| crystal | symmetry | system | functional | remark | result |
|---|---|---|---|---|---|
| clean 2×1-reconstructed Si(001) surface | - | gain peak (mostly the Si-H stretch of SiH bonded to Ge and two Si) in the infrared difference spectrum (after less before, reacting groups only, field normal to the surface, 20 cm-1 line width) of the step SiH3Cl(g) → SiH2Cl* + H* (at the two atoms of one dimer (bare Si and bare Ge)), cell area 2.4 nm² | r2SCAN+rVV10 | not checked against measurements; the product may have lower forms | increase in infrared intensity per cell (equivalent single line of the same height) 9.3 km/mol |
| the first transition state in the aqueous cleavage of the W-O bond of WO2(OH)-OWO2OH (a cluster model of WO3) by NH3 | - | 3 further explicit waters, etchant at 1 mol/L, a path on which the metal first binds the new group; at this point: W-N forms | ωB97M-V/SMD//B3LYP-D4 | - | W-O Wiberg bond order (bond to the leaving group) 0.90; IAO net charge q(W) of the central atom 2.09 e; intrinsic atomic orbital (IAO) charge of the departing oxygen -0.83 e; W-N WBO (bond being formed) 0.09 |
| rhombohedral Bi2Te3 | R-3m | Sn on Bi's site, with the pure elements as reservoirs | HSE06 | not checked against measurements | energy of defect formation with the Fermi level at the gap centre 0.14 eV; thermodynamically stable charge state at E_F = E_VBM + E_g/2 -1 e; ΔE_f(q = 0) with the Fermi energy at the VBM 0.36 eV; ΔE_f(q = -1) with the Fermi energy at the VBM 0.57 eV |
| SiO₂ in the α-cristobalite phase with 4.9 Cl atoms per nm² on its (101) facet | - | recoil ejection of Si from the surface, kick along the outward normal to the Si atom, which has 4 Si-O bonds to the surface and lies 3.37 Å below the highest atom, 1.63 nm² cell at 0 K, one trajectory after a recoil of 28.59 eV, the departing fragment being the kicked atoms with any ligands that hung on them, less any that have broken away | r2SCAN molecular dynamics | - | KE_⊥ of the departing fragment at 3.95 fs 23.89 eV; KE_⊥ of the departing fragment at 8.39 fs 18.36 eV; KE_⊥ of the departing fragment at 13.17 fs 15.65 eV; KE_⊥ of the departing fragment at 17.52 fs 12.44 eV; KE_⊥ of the departing fragment at 23.6 fs 8.50 eV; KE_⊥ of the departing fragment at 31.13 fs 5.58 eV |
| an intermediate of the gas-phase ligand exchange Cu(dmap)2 + SiH2Cl2 → CuH(dmap) + SiHCl2OCH(CH2N(CH3)2)(CH3) | - | doublet, with both the old and the new bonds; dmap: 1-dimethylamino-2-propoxide | ωB97M-V//ωB97X-D3(BJ) | not checked against measurements | enthalpy relative to the separated reactants at 298 K -49.9 kJ/mol |
| bare Ir(111) | - | ordered monolayer of the carboxylic acid C12H24O3 (R-COOH → RCOO* + ½ H2, R = 11-hydroxyundecyl), 3.93 molecules per nm², 1 per cell | optB88-vdW on rev-vdW-DF2 geometries | not checked against measurements; noisy by about 0.05 eV | WF of the uncoated surface 5.77 eV |
| amorphous Nb₂O₅ network | - | reaction Nb-O + CH3OH → Nb-OCH3 + H-O of one molecule with one Nb-O bond, site selected as typical, Nb–O distance 2.05 Å, first shell of 7 O for the attacked Nb and 2 Nb for the leaving O, Nb–O–Nb = 110° | rev-vdW-DF2 on r2SCAN+rVV10 geometries | the same calculation in r2SCAN+rVV10 missed its lab check on reaction energies; a learned potential made the glass; other bonds change too; the search is unsure in glasses with a metal; the attacked bond doesn't fully break | product-state energy with the free molecule plus empty glass as the zero of energy (negative = more stable) 0.26 eV |
| cubic niobium carbide (NbC) | Fm3̄m, #225 | Os_C center | optB86b-vdW on r2SCAN geometries | not checked against measurements | Os impurity formation energy, referenced to bulk Os and diamond 6.08 eV |